First-principles data

Task: estimate the PBEsol+D3 result for Ge1 S1 Sn1 Te3 (#1) (remark: doubtful: the cell and its end members may not have kept one structure).
Answer: energy of mixing from SnGeS4 and SnGeTe4 in the I-4 structure 2.526 meV/atom